Calculations on modified pyrochlore RbFe2F6 with r2SCAN+U yield a shear modulus of 26 GPa and an E of 65 GPa.